Computed values

DFT-r2SCAN predicts that La8Ag2In in C2/m has a ΔHf of -0.21 eV atom⁻¹.
DFT-r2SCAN gives Y6PtAu5 in Immm a ΔHf of -0.98 eV atom⁻¹.
DFT-r2SCAN gives ZrFeIr in Imma a ΔHf of -0.63 eV atom⁻¹.
DFT-r2SCAN predicts that Sr6Pd2PtN in P21/c has a ΔHf of -0.57 eV atom⁻¹.
DFT-r2SCAN gives YHf3Ir2 in Pmc21 a ΔHf of -0.81 eV atom⁻¹.
r²SCAN+rVV10 predicts that Sr6Sb2PS in P21/c has a ΔHf of -1.40 eV atom⁻¹.
DFT-r2SCAN gives Na3NpHf2N6 in C2/m a ΔHf of -1.22 eV atom⁻¹.
r²SCAN+U predicts that Ra2GdCu2CoO7 in Pmmm has a ΔHf of -2.08 eV atom⁻¹.
DFT-r2SCAN predicts that Tl4SrU3O12 in Im-3m has a ΔHf of -2.62 eV atom⁻¹.
DFT-r2SCAN gives Na3CeY2S6 in C2/m a ΔHf of -2.12 eV atom⁻¹.
DFT-r2SCAN predicts that Ra2Mn3Sb2O2 in I4/mmm has a ΔHf of -1.40 eV atom⁻¹.
DFT-r2SCAN gives NaNb3Cl8 in R-3m a ΔHf of -1.60 eV atom⁻¹.